Computed values

Task: estimate the r2SCAN+rVV10 result for perovskite SrTiO3 with 4 Ba for Sr and 4 Zr for Ti in 8 formula units (one quasi-random cell, stress-free, space group P1) (remark: not checked against measurements).
Answer: ⟨Sr–X⟩ bond length 2.777 Å, min. Sr bond length 2.563 Å, effective coordination number (ECN) of strontium 10.4, maximum displacement of strontium atoms from their ideal sites 0.22 Å, ⟨Ba–X⟩ bond length 2.860 Å and min. Ba bond length 2.661 Å

Task: estimate the r2SCAN+rVV10 result for the Ruddlesden-Popper phase Sr5Ti4O13 with 2 Ba substituted for Sr in a cell of 2 formula units (lowest arrangement found, stress-free, space group Cm) (remark: not checked against measurements).
Answer: ⟨Sr–X⟩ bond length 2.706 Å, min. Sr bond length 2.463 Å, effective coordination number (ECN) of strontium 10.3, maximum displacement of strontium atoms from their ideal sites 0.07 Å, ⟨Ba–X⟩ bond length 2.810 Å and min. Ba bond length 2.759 Å